DFT results

Ge4ScBi3Te10 in Pm, -0.75% biaxial strain in the (001) plane by PET-OMAD-S (machine-learned potential) => energy difference ΔE with respect to the unstrained lattice 0.984 meV per atom, mean in-plane stress σ∥ (positive = tensile) -0.709 GPa
copper aluminum telluride (CuAlTe₂) in P3m1, No. 156, (0001) in-plane biaxial strain of -1% by PET-MAD-S 1.6+D3(BJ) (machine-learned potential) => energy difference ΔE with respect to the unstrained lattice 1.842 meV per atom, mean in-plane stress σ∥ (positive = tensile) -1.118 GPa
Ga4P3Sb in Amm2, +1.5% uniaxial strain along [100], other dimensions held by RPBE => energy difference ΔE with respect to the unstrained lattice 1.932 meV per atom, uniaxial tensile stress (negative in compression) 1.699 GPa
Sn2PtS3Se3 in Cm, +0.8% biaxial strain in the (001) plane by rVV10 => energy difference ΔE with respect to the unstrained lattice 1.156 meV per atom, mean in-plane stress σ∥ (positive = tensile) 0.964 GPa
NiAg3In8 in C2, +0.5% uniaxial strain along [001] by GGA-PBEsol => energy difference ΔE with respect to the unstrained lattice 0.039 meV per atom, uniaxial tensile stress (negative in compression) 0.291 GPa
GaIn₃P₂As₂ in P-4m2, No. 115, +1.5% shear deformation between [100] and [001] by PET-MAD-S 1.6 (machine-learned potential) => energy difference ΔE with respect to the unstrained lattice 0.757 meV per atom, shear stress 0.628 GPa
ZrBa₂Si₂O₈ in P4bm, No. 100, (001) in-plane biaxial strain of -3% by PET-MAD-S 1.6 (machine-learned potential) => energy difference ΔE with respect to the unstrained lattice 16.84 meV per atom, mean in-plane stress σ∥ (positive = tensile) -5.931 GPa
yttrium hafnium zirconium oxide (Y₄HfZrO₁₀) in Amm2, No. 38, (100) in-plane biaxial strain of +0.75% by SevenNet-0 (machine-learned potential) => energy difference ΔE with respect to the unstrained lattice 1.472 meV per atom, mean in-plane stress σ∥ (positive = tensile) 1.957 GPa
defect chalcopyrite CdAl2Te4 in I-4, +2% uniaxial strain along [100] by GGA-PBE => energy difference ΔE with respect to the unstrained lattice 1.148 meV per atom, uniaxial tensile stress (negative in compression) 0.558 GPa
iron oxide (Fe₂O₃) in R-3c, No. 167, uniaxial strain ε = +2% along [11-20] by CHGNet 0.3.0 (machine-learned potential) => energy difference ΔE with respect to the unstrained lattice 1.888 meV per atom, uniaxial tensile stress (negative in compression) 2.971 GPa
scheelite-type AgTcO4 in I41/a, +3% uniaxial strain along [001] by r²SCAN => energy difference ΔE with respect to the unstrained lattice 1.020 meV per atom, uniaxial tensile stress (negative in compression) 0.794 GPa
W₂GeSi₃ in Cm, No. 8, uniaxial strain ε = -1% along [001] by r²SCAN => energy difference ΔE with respect to the unstrained lattice 1.680 meV per atom, uniaxial tensile stress (negative in compression) -3.906 GPa
Si₂N₂O in Cmc2₁, No. 36, uniaxial strain ε = -1% along [001] by PBEsol+D3 => energy difference ΔE with respect to the unstrained lattice 1.237 meV per atom, uniaxial tensile stress (negative in compression) -2.919 GPa
SrKCO₃F in P-6m2, No. 187, (0001) in-plane biaxial strain of -1% by GGA-PBEsol => energy difference ΔE with respect to the unstrained lattice 1.292 meV per atom, mean in-plane stress σ∥ (positive = tensile) -1.350 GPa
EuGe2-type CaSi₂, (11-20) biaxial strain, ε∥ = -2.25%, ε⊥ = 0 by GGA-PBEsol (remark: doubtful) => energy difference ΔE with respect to the unstrained lattice 10.52 meV per atom
gallium arsenide (GaAs), (001) biaxial strain, ε∥ = +3%, ε⊥ = 0 by GGA-PBEsol => energy difference ΔE with respect to the unstrained lattice 17.94 meV per atom, mean in-plane stress σ∥ (positive = tensile) 4.065 GPa
bismuth telluride (Bi₂Te₃) in R-3m, No. 166, (0001) in-plane biaxial strain of +1% by PBE+D3 => energy difference ΔE with respect to the unstrained lattice 1.419 meV per atom, mean in-plane stress σ∥ (positive = tensile) 0.645 GPa
platinum nickel silicide (PtNiSi₂) in Pmc2₁, No. 26, (010) in-plane biaxial strain of +0.8% by CHGNet 0.3.0 (machine-learned potential) => energy difference ΔE with respect to the unstrained lattice 0.758 meV per atom, mean in-plane stress σ∥ (positive = tensile) 1.044 GPa
Ge₅SiC₂ in R3m, No. 160, (0001) in-plane biaxial strain of -2% by PET-MAD-S 1.6 (machine-learned potential) => energy difference ΔE with respect to the unstrained lattice 4.601 meV per atom, mean in-plane stress σ∥ (positive = tensile) -4.303 GPa
indium gallium aluminum phosphide (InGaAlP₃) in P3m1, No. 156, (0001) in-plane biaxial strain of -2% by GGA-PBEsol => energy difference ΔE with respect to the unstrained lattice 9.408 meV per atom, mean in-plane stress σ∥ (positive = tensile) -3.529 GPa
α-CsCl in Pm-3m, +1.5% biaxial strain in the (110) plane by GGA-PBE => energy difference ΔE with respect to the unstrained lattice 1.024 meV per atom, mean in-plane stress σ∥ (positive = tensile) 0.348 GPa
SiO₂ in P6₂22, No. 180, [1-100] axis strained by -4.5%, remaining dimensions unchanged by Tersoff (force field) => energy difference ΔE with respect to the unstrained lattice 13.63 meV per atom, uniaxial tensile stress (negative in compression) -6.744 GPa
AlGaNP in P3m1, No. 156, uniaxial strain ε = +1% along [0001] by DFT-LDA => energy difference ΔE with respect to the unstrained lattice 0.977 meV per atom, uniaxial tensile stress (negative in compression) 2.235 GPa
In3GaAs2Sb2 in Cm, +2.4% biaxial strain in the (010) plane by PET-OMat-S (machine-learned potential) => energy difference ΔE with respect to the unstrained lattice 9.374 meV per atom, mean in-plane stress σ∥ (positive = tensile) 1.957 GPa
platinum selenide (PtSe₂), sheet, uniaxial strain of +1% in the sheet plane, transverse to the shortest primitive vector by DFT-LDA => energy difference ΔE with respect to the unstrained lattice 0.826 meV per atom, uniaxial membrane stress (negative in compression) 0.671 N/m
gallium nitride (GaN), (0001) in-plane biaxial strain of +1% by Stillinger-Weber (force field) => energy difference ΔE with respect to the unstrained lattice 2.926 meV per atom, mean in-plane stress σ∥ (positive = tensile) 4.043 GPa
Cd₂SeS in P-4m2, No. 115, (001) in-plane biaxial strain of -0.75% by GGA-PBEsol => energy difference ΔE with respect to the unstrained lattice 0.504 meV per atom, mean in-plane stress σ∥ (positive = tensile) -0.349 GPa
indium antimonide (InSb), uniaxial strain ε = +1.6% along [111] by CHGNet 0.3.0+D3(BJ) (machine-learned potential) => energy difference ΔE with respect to the unstrained lattice -0.101 meV per atom, uniaxial tensile stress (negative in compression) -0.047 GPa
H2CdO2, sheet, +1% biaxial strain in its plane by PET-OMat-S (machine-learned potential) => energy difference ΔE with respect to the unstrained lattice 0.830 meV per atom, mean in-plane stress (σxx + σyy)/2 (negative in compression) 0.584 N/m
silver copper tantalum oxide (AgCuTa₂O₆) in R32, No. 155, uniaxial strain ε = -1% along [0001] by PET-OMat-S (machine-learned potential) => energy difference ΔE with respect to the unstrained lattice 0.607 meV per atom, uniaxial tensile stress (negative in compression) -1.625 GPa
antiperovskite Ca₃SbN, uniaxial strain ε = -1% along [110] by PET-OMat-S (machine-learned potential) => energy difference ΔE with respect to the unstrained lattice 0.855 meV per atom, uniaxial tensile stress (negative in compression) -1.199 GPa
SnSi₃Ge₄ in I-42m, No. 121, +1.2% shear deformation between [001] and [110] by SevenNet-0 (machine-learned potential) => energy difference ΔE with respect to the unstrained lattice 0.280 meV per atom, shear stress 0.320 GPa